{"compound": "wurtzstannite Cu₂GeMnS₄", "system": "neutral H in an interstitial position, simulation box of 32 atoms", "method": "PBEsol", "net spin magnetization integrated over the cell [μ_B]": 19, "max. atomic spin moment ms [μ_B]": 4.026}
{"compound": "zinc-blende BeS", "system": "substitutional Ge on the S site, 1 out of 27", "method": "mBEEF", "net spin magnetization integrated over the cell [μ_B]": 2, "max. atomic spin moment ms [μ_B]": 0.616}
{"compound": "trigonal BaPb₂S₃", "space_group": "P3̄m1, No. 164", "system": "neutral Pb on the S site (next to 6 Pb), simulation box of 24 atoms", "method": "HLE17", "net spin magnetization integrated over the cell [μ_B]": 1.994, "max. atomic spin moment ms [μ_B]": 0.492}
{"compound": "orthorhombic AlAs₄Ga₂In", "space_group": "Pmm2, No. 25", "system": "substitutional Cd on the In site, 1 out of 4", "method": "HSE06", "remark": "doubtful", "net spin magnetization integrated over the cell [μ_B]": 0.500, "max. atomic spin moment ms [μ_B]": 0.128}